According to MACE-MPA-0 (machine-learned potential), scandium zirconium oxide (Sc₂Zr₂O₇) (No. 227) has a compression modulus of 160 GPa.
According to optPBE-vdW, Be₃HgS₂Se₂ (No. 42) has a compression modulus of 71 GPa.
At the r2SCAN level, HfSi (Cmcm) shows a compression modulus of 163 GPa.
At the PET-OMAD-S+D3(BJ) (machine-learned potential) level, Cu₃NbSe₃Te (No. 160) shows a compression modulus of 44 GPa.
According to MACE-MPA-0 (machine-learned potential), GaAlTeSSe (P1) has a compression modulus of 32 GPa.
According to MACE-MPA-0 (machine-learned potential), strontium tantalum niobium oxide (Sr₂TaNbO₇) (No. 8) has a compression modulus of 70 GPa.
According to HSE06, Ca3GeF2 (Cmcm) has a compression modulus of 45 GPa.
According to PBEsol, CdGaSbTe (No. 160) has a compression modulus of 46 GPa.
According to PET-OMat-S (machine-learned potential), Pt2IrZn (Cmmm) has a compression modulus of 230 GPa.
At the MACE-MPA-0 (machine-learned potential) level, HgBeZn₂S₂Se₂ (No. 3) shows a compression modulus of 60 GPa.
According to PBEsol, lanthanum yttrium molybdenum nitride (LaYMo₂N₆) (No. 38) has a compression modulus of 143 GPa.
According to PBEsol, LaY5Al4 (P4/mmm) has a compression modulus of 53 GPa.